First-principles data

1. InGaZnO4 (amorphous, low density, 5.24 g/cm³), O atom (neighbours Zn at 2.00 Å (which has 4 O), Zn at 2.02 Å (4 O), Zn at 2.08 Å (4 O), In at 2.15 Å (5 O); 2.62 Å from the defect) at interstitial H (charge -1; as H on metal; nearest metals Zn at 1.8 Å, In at 1.9 Å, Zn at 2.7 Å, Ga at 2.7 Å and In at 2.8 Å): r2SCAN ΔSCF (remark: not checked against measurements; a learned potential made the glass; usually not the lowest form at this charge; includes a lasting rearrangement of the glass; without the cell's charged background, about 0.2 eV higher per unit of positive charge) core-level O 1s binding-energy shift (relative to its element's mean in the defect-free film) -0.69 eV